Computed values

Crystal  System  Method  Remark  Hf 4f7/2 relative binding energy (substrate line set to zero) [eV]
pristine (-111) facet of m-HfO<sub>2</sub>  surface Hf atom (bonded to 6 O, and to O of the adsorbate; 1.3 Å below the adsorbate-free surface's top heavy atom) beside reacted SiMe3(OH) (split into C3H9OSi (on Hf) and H (on O)), at a coverage of 0.76/nm²  PBEsol ΔSCF on r2SCAN+rVV10 geometries  its lab check passed, but had no case like this; other products may be lower; less sure for a transition metal in a compound  -0.26